PBE predicts that the (101) surface of epsilon-TiH2 (space group I4/mmm) (12.7 Å film) has a theoretical band gap of 0.00 eV. Experiment gives bulk TiH2 (phase not stated) a band gap of 0 eV (a metal, no gap).
PBEsol gives As substituting for C (As_C) in In2CS (space group R3m, no. 160) (25% As) a length of lattice vector a of 3.926 Å, a cell parameter along the c axis of 19.92 Å, an average nearest-neighbor distance at the 4-coordinate dopant site of 2.576 Å and a ΔV/V (per-atom volumes) of 8.185 %.
MACE-MPA-0 (machine-learned potential) gives Zn4SSeTe2 (space group Pmm2, no. 25) a formation energy of -0.59 eV per atom.
LDA gives WTiNbVO8 (space group Pm) (remark: doubtful: it includes the strain energy of another functional's geometry) a formation energy of -2.82 eV per atom.
WC gives a (001)-oriented BaLa2HfO6 surface (space group P21/c, no. 14) (13.1 Å film) a theoretical minimum direct band gap of 3.433 eV.
PBE gives a neutral lattice vacancy (V_Zn) in hcp Zn (space group P63/mmc, no. 194) (36-atom cell) an avg. 1NN radial relaxation around the defect (+ outward, − inward) of -0.091 Å and a maximum atomic displacement in the host lattice of 0.156 Å.
PBEsol gives Hf3VN4 (space group C2/m, no. 12) a volume per atom of 10.6 Å³/atom.
PBEsol predicts that Ge substituting for Si (Ge_Si) in zinc-blende SiC (1 in 16) has a substitution energy E_sub of 1.31 eV.
PBE+D3(BJ) predicts that SnGeS4 (space group I41/a, no. 88) has a volume per atom of 23.8 Å³/atom.
PBE gives MgCd2Ag3 (space group P-3m1, no. 164) a density of states within about 0.4 eV of the Fermi energy of 0.268 states/eV per atom, a maximum zone-centre vibrational frequency of the computational cell of 199.6 1/cm, an intraband plasma frequency ωp (isotropic average) of 8.027 eV, a free-carrier plasma energy in the ab plane of 8.114 eV, a free-carrier plasma energy in the c direction of 7.849 eV and an orientation-averaged ρλ product of 10.16 10⁻¹⁶ Ω m².
r2SCAN predicts that the (001) surface of Pb3SSe2 (space group Immm) (6.4 Å film) (remark: doubtful) has a work function φ of 4.52 eV.
PET-MAD-S 1.6 (machine-learned potential) gives LiAgCl2 (space group R-3m, no. 166) a formation energy of -1.36 eV per atom.
LDA gives the (0001) surface of MnCo2 (space group P-3m1) (17.6 Å film) (remark: doubtful) a surface energy σ of 2.76 J/m2.
LDA predicts that a (111)-oriented fcc Au surface (4.7 Å film) has an average nearest-neighbour interatomic distance of 2.866 Å, a film thickness t from the outermost nuclear positions of 2.376 Å and a shortest interatomic distance d_min of 2.866 Å.
PBEsol gives a neutral Ta vacancy (V_Ta) (site 1 of 2) in KLiTa2O6 (space group R3, no. 146) (30-atom cell) a cell spin magnetic moment of 5 Bohr magnetons and a largest local magnetic moment (spin contribution) of 0.977 Bohr magnetons.
HSE06@PBE gives the (010) surface of LaSbO4 (space group Pbcn) (12.9 Å film) a theoretical minimum direct band gap of 4.412 eV.
r2SCAN+D3(BJ) gives a 2D sheet of Au2SO4 (space group Fddd, no. 70) (2 layers) an electron affinity (EA) of 4.14 eV.
PBE gives a (11-20)-oriented Sn5SSe4 surface (space group R-3m, no. 166) (8.4 Å film) a theoretical minimum direct band gap of 0.788 eV.
HSE06 predicts that the (010) surface of Al5P2As2Sb (space group Imm2) (8.1 Å film) has an ionisation energy of 5.35 eV.
PBE+D3(BJ) predicts that a 2D sheet of InGaSeTe (space group Cm, no. 8) (2 layers) has a theoretical band gap of 0.83 eV.
PBEsol0 gives Al substituting for Zn (site 2 of 2) in MgCd3Zn2S6 (space group P3m1) (1 in 6) a theoretical largest gap near EF of 1.950 eV and a theoretical occupied-unoccupied gap of 0.000 eV.
rVV10 predicts that a 2D sheet of orthorhombic PdS2 (1 layer) has an average nearest-neighbour interatomic distance of 2.204 Å, a height difference Δz between the highest and lowest atoms of 1.312 Å, a length of lattice vector a of 5.507 Å and a b lattice parameter of 5.614 Å.
PW91 gives a (111)-oriented beta-Co surface (6.0 Å film) (remark: doubtful: it includes the strain energy of another functional's geometry) a surface energy σ of 2.07 J/m2. As measured, Co (Fm-3m) has a mean surface energy of 2.282 J/m² (high temperature, near melting point).
revPBE gives PbGa2O4 (space group Ama2, no. 40) a theoretical largest gap near EF of 3.564 eV and a theoretical occupied-unoccupied gap of 3.564 eV.
PBEsol gives the (11-20) surface of FeCo3 (space group P-6m2) (3.7 Å film) a magnetic moment per atom of 2.06 μ_B/atom.
r2SCAN predicts that O substituting for N (O_N) (site 4 of 6) in ScInN2 (space group P3m1, no. 156) (1 in 18) has a substitution energy E_sub of -2.18 eV.
r2SCAN+SOC predicts that P substituting for Si (P_Si) (next to 1 Ge and 3 Si) in GeSi3 (space group P2/m, no. 10) (1 in 24) (remark: doubtful: it includes the strain energy of another functional's geometry) has a substitution energy E_sub of 0.35 eV.
SCAN predicts that a neutral Mn vacancy in MnAl2O4 spinel (space group Fd-3m) (28-atom cell, from the pure elements) (remark: doubtful: it includes the strain energy of another functional's geometry) has a formation energy E_f of 5.43 eV.
r2SCAN gives a (11-20)-oriented TiMo3C2N2 surface (space group P-3m1, no. 164) (4.3 Å film) a surface energy σ of 3.14 J/m2.
LDA gives the (110) surface of rock-salt PbSe (space group Fm-3m) (6.4 Å film) a work function φ of 4.54 eV.
PBEsol predicts that Cd5SeTe4 (space group R3m, no. 160) has an elastic stiffness constant C13 of 30.12 GPa, an elastic stiffness constant C33 of 71.46 GPa, an elastic stiffness constant C44 of 12.71 GPa, a Poisson's ratio from the Hill-averaged bulk and shear moduli of 0.349, a vL (polycrystal) of 3.288 km s⁻¹ and a transverse elastic wave velocity in the polycrystal of 1.582 km s⁻¹.
HSE06 gives a (11-20)-oriented ZnGeN2 surface (space group R3m, no. 160) (6.4 Å film) an electron affinity (EA) of 4.67 eV.